DFT results

zinc-blende SiC, (110) slab, film thickness: 6.2 Å, termination: H; PBEsol; E_vac − E_CBM 2.82 eV
AlSb (F-43m), (110) surface, 13.2 Å film; r2SCAN; E_vac − E_CBM 4.11 eV [experiment: electron affinity = 3.65 eV (single crystal, (110) face, photoelectric threshold minus gap)]
ZrPtSe2Te2 (Pm), sheet, 2 layers; r2SCAN+rVV10 (remark: doubtful); E_vac − E_CBM 5.03 eV
B2NP (R3m), (11-20) surface, 8.7 Å film; HSE06@PBE; E_vac − E_CBM 4.11 eV
SrAgSF (No. 129), (100) slab, t_film = 6.1 Å; HSE06@PBE; E_vac − E_CBM 2.77 eV
zircon-type BNbO4, (110) slab, t_film = 6.5 Å; HSE06@PBE; E_vac − E_CBM 4.20 eV
anatase-type SnO2 (No. 141), (110) slab, t_film = 4.3 Å; PBEsol; E_vac − E_CBM 5.12 eV [experiment: SnO2 (P42/mnm): electron affinity = 4.8 eV]
BN (Fmm2), sheet, 5 layers; LDA; E_vac − E_CBM 2.01 eV [experiment: BN (cubic, F-43m): electron affinity = -0.3 eV]
Cd4ZnTe5 (No. 44), (100) slab, t_film = 9.2 Å; r2SCAN; E_vac − E_CBM 3.72 eV
tetragonal SrHfO3 (I4/mcm), (100) surface, 8.6 Å film; vdW-DF-C09; E_vac − E_CBM 2.07 eV
2H-GaP, (10-10) slab, t_film = 13.3 Å; PBE0@PBE; E_vac − E_CBM 3.27 eV [experiment: GaP (cubic, F-43m): electron affinity = 4 eV]
scheelite-type SrMoO4, (001) slab, t_film = 6.1 Å; PBEsol; E_vac − E_CBM 3.29 eV
wurtzite MgO (P63mc), (11-20) surface, 8.3 Å film; HSE06+D3(BJ); E_vac − E_CBM 2.16 eV [experiment: MgO (Fm-3m): electron affinity = 1 eV]
ZrNF (No. 216), (110) slab, t_film = 9.1 Å; PBE; E_vac − E_CBM 1.95 eV
HfTiO4 (No. 13), (001) slab, t_film = 5.1 Å; PBE; E_vac − E_CBM 3.27 eV
wulfenite (PbMoO4) (I41/a), (001) surface, 6.0 Å film; HSE06@PBE; E_vac − E_CBM 3.45 eV
BiSbSeTe2 (No. 160), freestanding sheet, thickness 1 layer; PBEsol+D3 (remark: doubtful); E_vac − E_CBM 4.49 eV
theta-Al2O3, (100) slab, t_film = 11.6 Å; LDA; E_vac − E_CBM 3.11 eV [experiment: Al2O3 (phase not stated): electron affinity = 1.35 eV]
MgCdS2 (No. 156), (11-20) slab, t_film = 6.2 Å; revPBE+D3; E_vac − E_CBM 3.56 eV
monoclinic HfO2 (No. 14), (001) slab, t_film = 7.8 Å; HSEsol (remark: doubtful: the cells may differ in a second way, such as a distortion that only some of them made, so their differences needn't come from the stated change); E_vac − E_CBM 2.64 eV [experiment: HfO2 (phase not stated): electron affinity = 2.7 eV]
Mg3HgSTe3 (No. 156), (11-20) slab, t_film = 11.1 Å; PBEsol; E_vac − E_CBM 3.89 eV
Ga4AlAs4Sb (Cm), (010) surface, 8.2 Å film; PBEsol; E_vac − E_CBM 4.08 eV
InGaZnO4 (No. 160), (11-20) slab, t_film = 8.4 Å; r2SCAN (remark: doubtful: the cell's symmetry or starting geometry may have kept it from a lower structure); E_vac − E_CBM 4.33 eV
H2CdO2, freestanding sheet; RPBE; E_vac − E_CBM 1.37 eV